Calculated properties

With r2SCAN+rVV10, we obtain for orthorhombic Ca₃SiBr₂ (space group Immm) an energy of formation of -1.42 eV per atom.
With r²SCAN, we obtain for monoclinic Sn₅Te₆ (space group C2/m) an energy of formation of -0.23 eV per atom.
With r²SCAN, we obtain for orthorhombic YSeS (space group Immm) an energy of formation of -1.94 eV per atom.
With r²SCAN, we obtain for trigonal GaMg₇ (space group P3̄m1) (no spin) an energy of formation of -0.03 eV per atom.
With r²SCAN, we obtain for Si3As4 (space group P-43m) (no spin) an energy of formation of -0.05 eV per atom.
With r²SCAN, we obtain for Co9Si4B2 (space group I-42m) an energy of formation of -0.34 eV per atom.
With r²SCAN, we obtain for orthorhombic Hf₃SiN (space group Cmcm) an energy of formation of -1.25 eV per atom.
Calculations on ThIr (space group Cmcm) with r²SCAN yield an energy of formation of -1.09 eV per atom.
Calculations on orthorhombic Al₂GaMn₃ (space group Cmmm) with r²SCAN yield an energy of formation of -0.30 eV per atom.
Calculations on tetragonal NiEuN (space group P4₂/mmc) with r²SCAN yield an energy of formation of -0.82 eV per atom.
Calculations on Cs2CuAuBr6 (space group I4/mmm) with r2SCAN+rVV10 yield an energy of formation of -1.08 eV per atom.
With r²SCAN, we obtain for Sc2Zr (space group C2/m) an energy of formation of 0.00 eV per atom.